1. Ca1 Cu2 Sn1 (space group P4/mmm): r2SCAN meta-GGA formation energy -0.03 eV/atom
2. Ge3 Hf1 N8 Si2 (space group R3m): revPBE0+SOC calculated smallest direct gap 3.698 eV
3. F6 In1 La1 (space group Fm-3m): r²SCAN+D4 formation energy -3.57 eV/atom
4. vanadium ditelluride (VTe2) (space group P-3m1), +3.6% [1-100]/[0001] shear strain: HISS largest spin moment on one atom 2.043 μB
5. spinel cadmium indate: HSE06 hybrid DFT calculated band gap 2.54 eV
6. Ba1 Nb1 O8 P2 (space group C2/m), +1.5% strain applied along the [100] axis: DFT-LDA (remark: doubtful: a missing or small moment may come from starting with too little spin, or none) density of states within about 0.4 eV of the Fermi level 0.532 states/eV per atom
7. Fe2 Mo1 Rh1 (space group I4/mmm): MACE-MPA-0 (machine-learned potential) elastic constant C44 127.4 GPa, Poisson's ratio (Hill average) 0.309, longitudinal speed of sound in a polycrystal 5.593 km/s, transverse speed of sound in a polycrystal 2.940 km/s, elastic Debye temperature 415.6 K
8. Al5 As4 In2 P3 (space group R3m), (0001) biaxial strain, ε = -1%: DFT (PBEsol) (remark: without LO-TO splitting) highest zone-center phonon frequency 444 cm-1